Q: What does r²SCAN give for the (V<sub>N</sub>–Ti<sub>Si</sub>) defect complex in beta-Si<sub>3</sub>N<sub>4</sub> (charge state +1, at the N site with 3 Si neighbors at 1.73 Å) (remark: such values missed their lab check)?
A: The initial-state shift in N 1s core-electron binding energy (ΔCEBE) from its perfect-crystal value, for a single atom 3.6 Å from the defect center is 0.67 eV.